Calculated properties

Crystal, Case, Method, Remark, Result
CH2OH* → HCHO* + H* on Ru(0001), -, rev-vdW-DF2, not checked against measurements, "energy change of the surface reaction, each species adsorbed on its own -0.46 eV"
bare Mo(110), "reaction [C5HF6O2]* + Mo(CO)6 → [C5HF6O2]Mo(CO)5* + CO at a full inhibitor layer of hexafluoroacetylacetone (enol) (bound by Hhfac → C5HO2F6* + ½ H2; 2.6 per nm²), 1.54 nm² cell", r²SCAN+rVV10, not checked against measurements, ΔEr for forming the adsorbed products from the non-interacting reactants 2.69 eV; ΔEr for non-interacting reactants going to non-interacting products 2.70 eV